Computed values

| Crystal | Functional | Remark | Minimum Ru(ads)-Ru(surf) bond distance [Å] | d(P_ads–Ru_surf), shortest [Å] | d(H_ads–Ru_surf), shortest [Å] | r_max(F–P), adsorbate-internal bonds [Å] | r(Ru–P) within the adsorbate [Å] | r(Ru–H) within the adsorbate [Å] |
|---|---|---|---|---|---|---|---|---|
| RuH(PF3)2 on Ru(0001) | rev-vdW-DF2 | a bond is so stretched that an adsorbate may be little more than its pieces; a ligand is bound by another atom than usual; some starts fell apart, so it may be short-lived | 2.38 | 2.19 | 1.85 | 1.63 | 2.21 | 2.00 |